With HISS, we obtain for the (100) surface of CaCo4As2 (space group P42/mnm) (14.4 Å film) (remark: doubtful: the cells may be in different spin or electronic states, so their differences needn't come from the stated change) a largest spin moment on one atom of 2.031 μB.
With DFT-PBEsol, we obtain for a V(Cr) (q = 0) center in Mn3Cr4CeO12 (space group Im-3, cubic) (supercell size: 40 atoms) (remark: not the ground state) a largest spin moment on one atom of 3.151 μB.
Calculations on Ca2CrNbO6 (space group P21/c) with DFT-PBEsol (remark: not the ground state) yield a largest spin moment on one atom of 2.375 μB.
Calculations on Cr5CsS8 (space group C2/m, monoclinic) with r2SCAN+rVV10 (remark: not the ground state) yield a largest spin moment on one atom of 2.926 μB.
With BEEF-vdW, we obtain for a (010) slab of Pb2FeLiO6 (film thickness ~8 Å, plane indexed on the ordered lattice, Sn replacing the outermost Pb atoms) a largest spin moment on one atom of 3.846 μB.
With DFT-PBEsol, we obtain for a Mo(Si) center (site 1 of 3) in BaSi2 (space group Pnma, orthorhombic) (sublattice concentration 1/16) a largest spin moment on one atom of 0.974 μB.
Calculations on the CrBaS2 (100) surface (space group P4/nmm, tetragonal) (thickness t = 6.8 Å) with DFT-HSE06 yield a largest spin moment on one atom of 3.475 μB.
With vdW-DF, we obtain for RhSeSO8 (space group Cm, monoclinic) a largest spin moment on one atom of 0.487 μB.